Computed values

## K2TaNbO6 (P4mm), +1.5% uniaxial strain along [100], other dimensions held
optB88-vdW results
hole mass (harmonic mean over directions): 1.520 m_e

## ZnCdSi2O6 (Cm), +0.75% biaxial strain in the (010) plane
PBEsol results
remark: doubtful
hole mass (harmonic mean over directions): 0.842 m_e

## TiO2 (P42/nmc)
optB88-vdW results
remark: doubtful
hole mass (harmonic mean over directions): 1.218 m_e
experiment: TiO2 (anatase, I41/amd): hole mass = 0.8 m_e (298 K)

## InGaAl2O6 (R3)
revPBE results
remark: doubtful
hole mass (harmonic mean over directions): 1.652 m_e

## 3R-CuRhO2
r²SCAN results
hole mass (harmonic mean over directions): 2.096 m_e

## MgPbZn4S6 (R3m)
LDA results
hole mass (harmonic mean over directions): 0.526 m_e

## LaLuSi2O7 (C2)
r²SCAN results
remark: doubtful
hole mass (harmonic mean over directions): 2.556 m_e

## β-P4S5, +3.6% shear strain between [100] and [010]
LAK results
remark: doubtful
hole mass (harmonic mean over directions): 1.512 m_e